- hydroxylated monoclinic ZrO2 (-111) facet with 4.5 μ-OH groups per nm², surface Zr atom (bonded to 7 O, and to N of the adsorbate; 1.1 Å below the adsorbate-free surface's top heavy atom) beside the adsorbed product of the step O-H* + O-Hf(C5H5)(NMe2)2* → (O)2Hf(C5H5)(NMe2)* + HNMe2 (earlier: HfCp(NMe2)3 binds at O-H and loses NMe2 as HNMe2), coverage 0.75 per nm²: HSE06 ΔSCF on r2SCAN+rVV10 geometries (remark: its lab check passed, but had no case like this; the product may have lower forms; less sure for a transition metal in a compound) ΔEB(Zr 3d5/2) relative to the substrate line 0.26 eV